Computed values

| Crystal | Symmetry | System | Method | Computed band gap [eV] |
|---|---|---|---|---|
| AuGaSeTe | R3m | - | optB88-vdW | 0.0 |
| NaSbSeTe | - | two-dimensional crystal | HSEsol | 0.5 |